Calculated properties

With r2SCAN, we obtain for the Au$_2$Bi (2 1 1) surface (Fd$\bar{3}$m) a workfunction of 4.44 eV.

Calculations on the Ta$_2$BC (0 1 0) surface (Cmcm) with r2SCAN yield a workfunction of 4.42 eV.

Calculations on the Ag$_3$BiTe$_4$ (1 1 1) surface (C2/m) with r²SCAN+rVV10 yield a workfunction of 4.59 eV.

With r2SCAN, we obtain for the (01-12) surface of YNi3 (R-3m) a workfunction of 3.68 eV.

With r2SCAN, we obtain for the Ti$_4$VGe$_3$ (1 0 1) surface (I4/mcm) a workfunction of 3.94 eV.

With r2SCAN, we obtain for the (01-12) surface of Ir2Pb3 (R-3c) a workfunction of 4.12 eV.

Calculations on the (010) surface of YTaN2 (Pnma) with r2SCAN yield a workfunction of 3.48 eV.

Calculations on the CaCo$_2$Ge$_2$ (1 0 3) surface (I4/mmm) with r2SCAN yield a workfunction of 3.85 eV.

With r2SCAN, we obtain for the (105) surface of Fe5GaAl4 (P4/mmm) a workfunction of 4.72 eV.

With r2SCAN, we obtain for the Y$_3$MgN (1 1 0) surface (Imma) a workfunction of 3.91 eV.

With r2SCAN, we obtain for the (010) surface of MnIrO4 (Cmmm) a workfunction of 6.52 eV.

With r2SCAN, we obtain for the Ir$_2$HfIn (1 1 0) surface (I4/mmm) a workfunction of 4.12 eV.

With r2SCAN, we obtain for the KFe$_2$GeN (1 1 2) surface (Cmcm) a workfunction of 2.98 eV.

With r2SCAN, we obtain for the (112) surface of MnFeSn4 (I422) a workfunction of 4.25 eV.

With r²SCAN+rVV10, we obtain for the (100) surface of half-Heusler YNiBi (F-43m) (no spin) a workfunction of 3.44 eV.

With r2SCAN, we obtain for the (010) surface of Sc2Pt (Pnma) a workfunction of 3.47 eV.